[r2SCAN+rVV10] freestanding ZrO2 membrane with (001) faces and 6 cation layers, derived from the monoclinic P21/c polymorph, 27 Å² surface cell, 1 HF added to each of the top and bottom faces (remark: not checked against measurements): surface energy (mean of both faces, relative to the crystal and free HF at 0 K) = 0.27 J/m², energy relative to the bulk monoclinic (P21/c) phase and free HF at 0 K = 74.1 meV per cation, energy change from the bare film (per HF taken up, negative if favorable) = -2.614 eV
[r2SCAN+rVV10] vacuum-separated HfO2 (101) slab containing 4 cation planes and constructed from the non-centrosymmetric orthorhombic structure (space group Pca2_1), polar axis along c, 1×2 supercell, 1 O²⁻ transferred from the negative to the positive surface per 73 Å² (remark: not checked against measurements; it may have no barrier to the lower form; only metastable): surface energy (mean of both faces) = 2.12 J/m², energy relative to the bulk monoclinic (P21/c) phase = 1248.2 meV per cation, energy change from the bare film (per pair of charges put on the faces, negative if favorable) = -0.686 eV, energy above the lowest structure found for this film = 15 meV per cation, vacuum level at the polarization's positive face minus that at its negative face = -0.02 eV, change in ionisation energy from the bare film (from the bulk band edge, mean of both faces) = 0.54 eV
[r2SCAN+rVV10] vacuum-separated Hf0.5Zr0.5O2 (111) slab containing 5 cation planes and constructed from the non-centrosymmetric orthorhombic structure (space group Pca2_1), c-axis polarization, plane-by-plane Hf/Zr alternation, 1 extra F⁻ on the + surface and as many extra H⁺ on the − surface per 45 Å² cell (remark: not checked against measurements): surface energy (mean of both faces, relative to the crystal and free HF at 0 K) = 1.14 J/m², energy relative to the bulk monoclinic (P21/c) phase and free HF at 0 K = 361.9 meV per cation, energy of the crystal that it was cut from relative to the bulk monoclinic (P21/c) phase = 38.7 meV per cation, energy change from the bare film (per pair of charges put on the faces, taking up HF, negative if favorable) = -2.954 eV